Calculated properties

formula, space group, method, remark, result
ScIrRhGa, F-43m, PBEsol, -, elastic stiffness c44 101.8 GPa; Poisson's ratio (Voigt–Reuss–Hill average) 0.317; longitudinal wave velocity of the polycrystalline aggregate 5.165 km/s; polycrystalline transverse sound velocity 2.676 km/s; Debye temperature (elastic) 364.3 K
Nb-Ni-Cu-In compound NbNiCuIn, F-43m, PBEsol, without LO-TO splitting, highest-frequency Γ mode without LO–TO splitting 189 cm-1